Simulation summary

A neutral Ti-on-Zr antisite in HfZr4TiSi4 in P4/m (30-atom cell) was studied in SCAN+rVV10, where its density of states within about 0.4 eV of the Fermi level equals 0.757 states/eV per atom.
Zr6N5O in C2/m, No. 12 was studied in TM, where its density of states within about 0.4 eV of the Fermi level equals 0.356 states/eV per atom.
In substituting for Ag in AuAg2Sn in P4/mmm (1 in 16) was studied in r²SCAN, where its density of states within about 0.4 eV of the Fermi level equals 0.297 states/eV per atom.
Neutral gallium on the indium site (GaIn) in In2GaBSb4 in Pmm2, No. 25 (32-atom supercell) was studied in r2SCAN+SOC, where its density of states within about 0.4 eV of the Fermi level equals 0.061 states/eV per atom.
Within HSE, a neutral missing magnesium atom (VMg) (site 1 of 2) in Mg3AgIn12 in P4/mmm, No. 123 (32-atom supercell) is found to have a density of states within about 0.4 eV of the Fermi level of 0.389 states/eV per atom.
Within r2SCAN+SOC, a neutral missing selenium atom (VSe) in Zr5Pb3Se in P6_3/mcm, No. 193 (36-atom supercell) is found to have a density of states within about 0.4 eV of the Fermi level of 0.503 states/eV per atom.
Within HSE, neutral boron on the iron site (BFe) (14-fold site) in Fe12B5Si in Immm, No. 71 (36-atom supercell) (remark: doubtful: the cells may differ in a second way, such as a distortion that only some of them made, so their differences needn't come from the stated change) is found to have a density of states within about 0.4 eV of the Fermi level of 0.282 states/eV per atom, a spin polarisation near the Fermi level of -24.68 %, a net spin moment of the cell of 60.37 μB and a largest spin moment on one atom of 2.967 μB.
Cd substituting for Ag (site 2 of 3) in Pt3Ag5 in P4/mmm (1 in 20) was studied in mBEEF (remark: doubtful), where its density of states within about 0.4 eV of the Fermi level equals 0.703 states/eV per atom.
Within r2SCAN+D3(BJ), ordered Zr0.75Ti0.25Se0.25Te1.75 in P3m1, No. 156 is found to have a density of states within about 0.4 eV of the Fermi level of 0.373 states/eV per atom.
Within GGA-PBEsol, In2GaBi3 in P2/m is found to have a density of states within about 0.4 eV of the Fermi level of 0.477 states/eV per atom.
TiW4Si10 in I4/mmm was studied in r²SCAN, where its density of states within about 0.4 eV of the Fermi level equals 0.184 states/eV per atom.
Aluminum on the zinc site (AlZn) in Cu9Zn2Ge in P4/mmm, No. 123 (site fraction 1/8) was studied in GGA-PBEsol, where its density of states within about 0.4 eV of the Fermi level equals 0.292 states/eV per atom.
Within rev-vdW-DF2, indium on the tin site (InSn) (site 3 of 5) in Sn5Ge9 in Imm2, No. 44 (site fraction 1/10) is found to have a density of states within about 0.4 eV of the Fermi level of 0.179 states/eV per atom.
Within HSE, aluminum on the tin site (AlSn) (site 4 of 4) in Au2InSn3 in P-6m2, No. 187 (site fraction 1/18) (remark: doubtful) is found to have a density of states within about 0.4 eV of the Fermi level of 0.410 states/eV per atom.
Neutral tellurium on the indium site (TeIn) in Ba2InTe4 in P2_1/m, No. 11 (28-atom supercell) was studied in r²SCAN (remark: doubtful: the cells may differ in a second way, such as a distortion that only some of them made, so their differences needn't come from the stated change), where its density of states within about 0.4 eV of the Fermi level equals 0.115 states/eV per atom.
Within r2SCAN+rVV10, neutral nickel on the silver site (NiAg) in CoNi2AgAl4 in P4/mmm, No. 123 (32-atom supercell) is found to have a density of states within about 0.4 eV of the Fermi level of 0.336 states/eV per atom, a spin polarisation near the Fermi level of -11.82 % and a largest spin moment on one atom of 1.145 μB.
Within r2SCAN+D3(BJ), Lu substituting for Sr in alpha-Sr2VO4 in I4/mmm (1 in 10) is found to have a density of states within about 0.4 eV of the Fermi level of 0.223 states/eV per atom, a spin polarisation near the Fermi level of 96.00 %, a net spin moment of the cell of 6 μB and a largest spin moment on one atom of 1.173 μB.
Within HSE, a neutral missing cobalt atom (VCo) (site 1 of 2) in RuCo3Si8 in Fmmm, No. 69 (24-atom supercell) is found to have a density of states within about 0.4 eV of the Fermi level of 0.283 states/eV per atom.
Hf6Co4Cu5Au in Amm2 was studied in HSE, where its density of states within about 0.4 eV of the Fermi level equals 0.508 states/eV per atom.
Within HISS, a neutral missing aluminum atom (Va_Al) in V3Al in Cmmm, No. 65 (36-atom supercell) is found to have a density of states within about 0.4 eV of the Fermi level of 0.718 states/eV per atom.
Ru substituting for Al (site 1 of 2) in D022 TaAl3 in I4/mmm (1 in 27) was studied in SCAN, where its density of states within about 0.4 eV of the Fermi level equals 0.316 states/eV per atom.
W2MoVTe8 in Pmm2, No. 25 was studied in DFT-LDA, where its density of states within about 0.4 eV of the Fermi level equals 0.417 states/eV per atom, its spin polarisation near the Fermi level equals -7.01 % and its largest spin moment on one atom equals 0.465 μB.
Within optPBE-vdW, Hf3Cu6Ga5 in C2/m, No. 12 is found to have a density of states within about 0.4 eV of the Fermi level of 0.416 states/eV per atom.
Within optB88-vdW, HfZr2Pd4As4 in P1 is found to have a density of states within about 0.4 eV of the Fermi level of 0.245 states/eV per atom.
ZrNbV2Ge2 in P4mm, No. 99 was studied in r²SCAN, where its density of states within about 0.4 eV of the Fermi level equals 0.464 states/eV per atom.
Calcium on the zirconium site (CaZr) in WC-type zirconium monotelluride (x_Ca = 5.56%) was studied in v2-sregTM, where its density of states within about 0.4 eV of the Fermi level equals 0.428 states/eV per atom.
Within BEEF-vdW, a neutral missing hafnium atom (VHf) in HfGaS in P4/nmm, No. 129 (24-atom supercell) is found to have a density of states within about 0.4 eV of the Fermi level of 0.470 states/eV per atom.
Within r2SCAN-L, germanium on the gallium site (GeGa) in AuZn4Ga in P4/mmm, No. 123 (site fraction 1/4) is found to have a density of states within about 0.4 eV of the Fermi level of 0.248 states/eV per atom.
A neutral missing copper atom (VCu) (next to 12 Cu) in AgCu9 in P4/m, No. 83 (30-atom supercell) was studied in GGA-PBEsol, where its density of states within about 0.4 eV of the Fermi level equals 0.292 states/eV per atom.
Within HSE06+D3(BJ), CaC12 in P6/mmm, No. 191 is found to have a density of states within about 0.4 eV of the Fermi level of 0.155 states/eV per atom.
Within r2SCAN+SOC, V5Au in Cmmm is found to have a density of states within about 0.4 eV of the Fermi level of 0.961 states/eV per atom.
Within GGA-PBEsol, Hf4SiN3 in P63/mmc is found to have a density of states within about 0.4 eV of the Fermi level of 0.363 states/eV per atom.